Calculated properties

compound; theory; remark; E_bind (neutral defects, energy cost of separating the pair) [eV]
Mo-site Cr paired with a neighbouring S vacancy in free-standing ML 2H-MoS₂; r²SCAN+rVV10; not checked against measurements; 0.28